hydroxylated monoclinic ZrO2(-111), with 4.5 bridging OH per nm², reaction O-H* + Ru(cymene)(chd) → O-Ru(cymene)(chd·H)* (Ru(cymene)(chd) = (1,3-cyclohexadiene)(p-cymene)ruthenium), 1.33 nm² cell, gas at 10 Pa by transition-state theory on rev-vdW-DF2//r2SCAN+rVV10 (remark: this method missed its lab check on sticking probabilities; a lower path may exist; the product can fall back, so it assumes a further step that takes 1 s; the saddle may be that of another motion; with estimated vibrations) → log10 of the net rate per site in s⁻¹ at 150 °C, ignoring competing reactions -16.7, log10 of the net rate per site in s⁻¹ at 250 °C, ignoring competing reactions -16.5, log10 of the net rate per site in s⁻¹ at 350 °C, ignoring competing reactions -16.3, log10 of the net rate per site in s⁻¹ at 450 °C, ignoring competing reactions -16.1
bare Cu(111), reaction Hf(NMe2)4 → C8H23HfN4* + H* (by C-H scission; Hf(NMe2)4 = tetrakis(dimethylamido)hafnium) at a full inhibitor layer of isopropanol (bound by iPrOH → C3H7O* + ½ H2; 3.4 per nm²), 1.48 nm² cell, gas at 10 Pa by transition-state theory on optB88-vdW//r2SCAN+rVV10 (remark: not checked against measurements; assumes that the H is carried off; with estimated vibrations) → log10 of the net rate per site in s⁻¹ at 150 °C, ignoring competing reactions -11.8, log10 of the net rate per site in s⁻¹ at 250 °C, ignoring competing reactions -10.6, log10 of the net rate per site in s⁻¹ at 350 °C, ignoring competing reactions -9.8
clean ruthenium (0001) surface, reaction HfCp2Me2 → C12H15Hf* + H* (by C-H scission; HfCp2Me2 = bis(cyclopentadienyl)dimethylhafnium) at a full inhibitor layer of aniline (bound by aniline → C6H6N* + ½ H2; 1.9 per nm²), 1.57 nm² surface unit cell, gas-phase pressure of 10 Pa by transition-state theory on r2SCAN+rVV10 (remark: not checked against measurements; assumes that the H is carried off; with estimated vibrations) → log10 of the net rate per site in s⁻¹ at 150 °C, ignoring competing reactions 4.1, log10 of the net rate per site in s⁻¹ at 250 °C, ignoring competing reactions 3.8, log10 of the net rate per site in s⁻¹ at 350 °C, ignoring competing reactions 2.9
GaN(0001) with three OH and one H₂O per four surface Ga atoms, reaction O-H* + Ru(tmm)(CO)3 → O-Ru(CO)3(tmm·H)* (Ru(tmm)(CO)3 = tricarbonyl(trimethylenemethane)ruthenium), 1.05 nm² surface unit cell, gas-phase pressure of 10 Pa by transition-state theory on optB88-vdW//r2SCAN+rVV10 (remark: r2SCAN+rVV10 missed its lab check on sticking probabilities; includes a surface proton's move; other bonds change too; the polar slab has an unscreened field; the product can fall back, so it assumes a further step that takes 1 s; the slab has a lower form; with estimated vibrations) → log10 of the net rate per site in s⁻¹ at 150 °C, ignoring competing reactions -13.2, log10 of the net rate per site in s⁻¹ at 250 °C, ignoring competing reactions -13.3, log10 of the net rate per site in s⁻¹ at 350 °C, ignoring competing reactions -13.5, log10 of the net rate per site in s⁻¹ at 450 °C, ignoring competing reactions -13.5
Ge(100)-2×1:H, with a single H on every dimer atom, reaction PH2(tBu) → PH(tBu)* + H* (PH2(tBu) = (tert-butyl)phosphine), 1.28 nm² surface unit cell, gas-phase pressure of 10 Pa by transition-state theory on r2SCAN+rVV10 (remark: this method missed its lab check on sticking probabilities; the product can fall back, so it assumes a further step that takes 1 s) → log10 of the net rate per site in s⁻¹ at 150 °C, ignoring competing reactions -9.8, log10 of the net rate per site in s⁻¹ at 250 °C, ignoring competing reactions -10.3, log10 of the net rate per site in s⁻¹ at 350 °C, ignoring competing reactions -10.8, log10 of the net rate per site in s⁻¹ at 450 °C, ignoring competing reactions -11.1
a-HfO₂ slab with 6.7 surface OH per nm², reaction O-H* + HfCl4 → O-HfCl3* + HCl at a full inhibitor layer of 1,2-ethanedithiol (bound by ethanedithiol + OH* → C2H5S2* + H2O; 3.3 per nm²), 1.19 nm² surface unit cell, gas-phase pressure of 10 Pa by transition-state theory on r2SCAN+rVV10 (remark: not checked against measurements; an unconfirmed saddle; one patch of a glass that a learned potential made; the separated products may be too high; with estimated vibrations) → log10 of the net rate per site in s⁻¹ at 150 °C, ignoring competing reactions -1.9, log10 of the net rate per site in s⁻¹ at 250 °C, ignoring competing reactions -1.7, log10 of the net rate per site in s⁻¹ at 350 °C, ignoring competing reactions -1.6
uncovered cubic TaN(100) in a distorted form, reaction SiMe3(NMe2) → C5H14NSi* + H* (by C-H scission, on the surface's metal atoms; SiMe3(NMe2) = (dimethylamino)trimethylsilane), 1.54 nm² surface unit cell, gas-phase pressure of 10 Pa by transition-state theory on rev-vdW-DF2//r2SCAN+rVV10 (remark: this method missed its lab check on sticking probabilities; a structure isn't fully relaxed; its electronic state is in doubt; the ideal slab's distortion is peculiar to this cell) → log10 of the net rate per site in s⁻¹ at 150 °C, ignoring competing reactions 1.8, log10 of the net rate per site in s⁻¹ at 250 °C, ignoring competing reactions 0.8, log10 of the net rate per site in s⁻¹ at 350 °C, ignoring competing reactions 0.2, log10 of the net rate per site in s⁻¹ at 450 °C, ignoring competing reactions -0.3
clean tungsten (110) surface, reaction MoCl5 → MoCl4* + Cl* at a full inhibitor layer of (dimethylamino)dimethyl(3,3,3-trifluoropropyl)silane (bound by SiMe2(C2H4CF3)(NMe2) → SiC6H13NF3* + CH3*; 1.3 per nm²), less one molecule per cell,, 1.48 nm² surface unit cell, gas-phase pressure of 10 Pa by transition-state theory on rev-vdW-DF2//r2SCAN+rVV10 (remark: not checked against measurements; a higher saddle may lie on the way; an unconfirmed saddle; other bonds change too; with estimated vibrations) → log10 of the net rate per site in s⁻¹ at 250 °C, ignoring competing reactions 4.1, log10 of the net rate per site in s⁻¹ at 400 °C, ignoring competing reactions 4.1, log10 of the net rate per site in s⁻¹ at 550 °C, ignoring competing reactions 4.0
wurtzite CoO(0001) with 5.7 bridging OH per nm² (a model of cobalt's native oxide), reaction O-[C6H11]* + MoO2Cl2 → O-MoOCl2(O[C6H11])* at a full inhibitor layer of 3-hexyne (bound by hexyne + H* → C6H11*; 2.8 per nm²), less one molecule per cell,, 1.40 nm² cell, gas at 10 Pa by transition-state theory on HSE06-D3(BJ)//r2SCAN+rVV10 (remark: not checked against measurements; an unconfirmed saddle; its electronic state is in doubt; other bonds change too; the product can fall back, so it assumes a further step that takes 1 s; with estimated vibrations) → log10 of the net rate per site in s⁻¹ at 250 °C, ignoring competing reactions -11.4, log10 of the net rate per site in s⁻¹ at 400 °C, ignoring competing reactions -7.7, log10 of the net rate per site in s⁻¹ at 550 °C, ignoring competing reactions -7.6
a-SiO₂ slab with 4.1 surface OH per nm², reaction O-[C5H10F3Si]* + MoCl5 → O-MoCl4* + [C5H10F3Si]Cl at a full inhibitor layer of (dimethylamino)dimethyl(3,3,3-trifluoropropyl)silane (bound by SiMe2(C2H4CF3)(NMe2) + H* → SiC5H10F3* + C2H7N; 2.1 per nm²), less one molecule per cell,, 1.45 nm² surface unit cell, gas-phase pressure of 10 Pa by transition-state theory on rev-vdW-DF2//r2SCAN+rVV10 (remark: not checked against measurements; one patch of a glass that a learned potential made; the slab has a lower form; with estimated vibrations) → log10 of the net rate per site in s⁻¹ at 250 °C, ignoring competing reactions -15.3, log10 of the net rate per site in s⁻¹ at 400 °C, ignoring competing reactions -12.1, log10 of the net rate per site in s⁻¹ at 550 °C, ignoring competing reactions -10.0
Si(110):H with one Si–H bond per top-layer atom, reaction Si-H* + GeCl4 → Si-Cl* + GeHCl3, 1.25 nm² surface unit cell, gas-phase pressure of 10 Pa by transition-state theory on HSE06-D3(BJ)//r2SCAN+rVV10 (remark: r2SCAN+rVV10 missed its lab check on sticking probabilities) → log10 of the net rate per site in s⁻¹ at 150 °C, ignoring competing reactions -16.2, log10 of the net rate per site in s⁻¹ at 250 °C, ignoring competing reactions -13.1, log10 of the net rate per site in s⁻¹ at 350 °C, ignoring competing reactions -10.9, log10 of the net rate per site in s⁻¹ at 450 °C, ignoring competing reactions -9.3
amorphous Si₃N₄ with 4.3×10¹⁴ cm⁻² NH₂ and 4.3×10¹⁴ cm⁻² NH, reaction N-H* + Rh(acac)3 → N-Rh(acac)2* + Hacac (Rh(acac)3 = tris(acetylacetonato)rhodium), 2.33 nm² surface unit cell, gas-phase pressure of 10 Pa by transition-state theory on ωB97M-V//r2SCAN+rVV10 (remark: r2SCAN+rVV10 missed its lab check on sticking probabilities; a lower path may exist; its edge-sharing tetrahedra may be unusually reactive; one patch of a glass that a learned potential made; the slab has a lower form) → log10 of the net rate per site in s⁻¹ at 150 °C, ignoring competing reactions -10.4, log10 of the net rate per site in s⁻¹ at 250 °C, ignoring competing reactions -8.4, log10 of the net rate per site in s⁻¹ at 350 °C, ignoring competing reactions -7.4, log10 of the net rate per site in s⁻¹ at 450 °C, ignoring competing reactions -6.8
amorphous Al2O3 with 7.2 OH per nm², reaction C7H18NO3Si* + H* → C7H19NO3Si at a full inhibitor layer of (3-aminopropyl)triethoxysilane (bound by APTES + H* → SiC7H18NO2* + C2H6O; 0.9 per nm²), 1.11 nm² cell by transition-state theory on rev-vdW-DF2//r2SCAN+rVV10 (remark: r2SCAN+rVV10 missed its lab check on layers' densities and losses; one patch of a glass that a learned potential made; the slab has a lower form) → log10 of the net rate per site in s⁻¹ at 150 °C, ignoring competing reactions -5.8, log10 of the net rate per site in s⁻¹ at 250 °C, ignoring competing reactions -0.7, log10 of the net rate per site in s⁻¹ at 350 °C, ignoring competing reactions 2.8, log10 of the net rate per site in s⁻¹ at 450 °C, ignoring competing reactions 5.2
hydroxylated wurtzite ZnO(0001), with 5.6 bridging OH per nm², reaction Ru(dmbd)(CO)3 → Ru(dmbd)(CO)2* + CO (Ru(dmbd)(CO)3 = tricarbonyl(2,3-dimethylbutadiene)ruthenium), 1.08 nm² cell, gas at 10 Pa by transition-state theory on rev-vdW-DF2//r2SCAN+rVV10 (remark: this method missed its lab check on sticking probabilities; a lower, reacted state exists; the polar slab has an unscreened field) → log10 of the net rate per site in s⁻¹ at 150 °C, ignoring competing reactions -11.2, log10 of the net rate per site in s⁻¹ at 250 °C, ignoring competing reactions -9.4, log10 of the net rate per site in s⁻¹ at 350 °C, ignoring competing reactions -8.2, log10 of the net rate per site in s⁻¹ at 450 °C, ignoring competing reactions -7.3
Mo(110), with half a layer of O in threefold hollows (2×1), reaction MoF6 → MoF5* + F*, 1.12 nm² cell, gas at 10 Pa by transition-state theory on r2SCAN+rVV10 (remark: this method missed its lab check on sticking probabilities; from a constrained structure, not a true saddle; includes a rearrangement of the surface; its electronic state is in doubt; the product can fall back, so it assumes a further step that takes 1 s; with estimated vibrations) → log10 of the net rate per site in s⁻¹ at 150 °C, ignoring competing reactions 3.7, log10 of the net rate per site in s⁻¹ at 250 °C, ignoring competing reactions 3.1, log10 of the net rate per site in s⁻¹ at 350 °C, ignoring competing reactions 2.7, log10 of the net rate per site in s⁻¹ at 450 °C, ignoring competing reactions 2.4
clean WC(0001) (W-terminated), reaction [C6H6N]* + Ru(tmm)(CO)3 → [C6H6N]Ru(tmm)(CO)2* + CO (Ru(tmm)(CO)3 = tricarbonyl(trimethylenemethane)ruthenium) at a full inhibitor layer of aniline (bound by aniline → C6H6N* + ½ H2; 3.4 per nm²), less one molecule per cell,, 0.88 nm² surface unit cell, gas-phase pressure of 10 Pa by transition-state theory on optB88-vdW//r2SCAN+rVV10 (remark: not checked against measurements; from a constrained structure, not a true saddle; the layer has a lower form; with estimated vibrations) → log10 of the net rate per site in s⁻¹ at 150 °C, ignoring competing reactions -16.2, log10 of the net rate per site in s⁻¹ at 250 °C, ignoring competing reactions -10.6, log10 of the net rate per site in s⁻¹ at 350 °C, ignoring competing reactions -7.7